DFT results

| compound | system | method | remark | result |
|---|---|---|---|---|
| adsorbed 6-atom Ag cluster on hydroxylated monoclinic-phase HfO2(-111) carrying 2.3 terminal and 2.3 bridging OH per nm² | lowest total energy among the structures sampled, no cluster-surface reaction | rev-vdW-DF2 | the same calculation in r2SCAN+rVV10 missed its lab check | energy gain per atom on clustering of isolated adatoms (positive if clustering is favorable) 1.16 eV; energy cost of splitting off one atom as an isolated adatom 1.77 eV; energy per atom above the bulk-metal reference 0.99 eV; energy released per atom on forming the adsorbed cluster from free gas-phase atoms (positive if exothermic) 1.78 eV; E_4 + E_2 − E_N (adsorbed clusters, N the total number of atoms) 1.04 eV; E_3 + E_3 − E_N (adsorbed clusters, N the total number of atoms) 1.92 eV |
| cluster of 2 manganese atoms on a silanized, (101)-oriented α-cristobalite SiO2 substrate with 2.4 trimethylsilyloxy and 2.4 OH groups per square nanometre | lowest total energy among the structures sampled, no cluster-surface reaction | PBEsol | the same calculation in r2SCAN+rVV10 missed its lab check; an atom lies within the surface; may include a change of the surface itself; rests on an intact structure that is metastable against reacting with the surface | energy gain per atom on clustering of isolated adatoms (positive if clustering is favorable) 0.42 eV; energy cost of splitting off one atom as an isolated adatom 0.84 eV |
| 2-atom manganese cluster on the (100) surface of copper | lowest total energy among the structures sampled, no cluster-surface reaction | r2SCAN+rVV10 | this method missed its lab check | energy gain per atom on clustering of isolated adatoms (positive if clustering is favorable) 0.15 eV; energy cost of splitting off one atom as an isolated adatom 0.29 eV; energy released per atom on forming the adsorbed cluster from free gas-phase atoms (positive if exothermic) 2.97 eV |
| Fe_4 cluster on 1L-MoTe2 | lowest total energy among the structures sampled, no cluster-surface reaction | r2SCAN+rVV10 | this method missed its lab check; an atom lies within the surface; includes the cost of raising sunken adatoms to the surface; rests on an intact structure that is metastable against reacting with the surface | energy gain per atom on clustering of isolated adatoms (positive if clustering is favorable) -0.95 eV; energy cost of splitting off one atom as an isolated adatom -1.20 eV |